Calculated properties

The reaction O-H* + B2H6 → O-BH2* + BH3* + H2 (with further changes of bonds) on methylated a-SiO2 slab modeling SiOCH, bearing 2.8 Si-CH3 groups and 1.4 OH groups per nm² (supercell area of 1.45 nm²) was studied in r²SCAN+rVV10 (remark: one patch of a glass that a learned potential made; other bonds change too; the slab may have a lower form), where its r(B–O) for the bond formed, product structure equals 1.36 Å.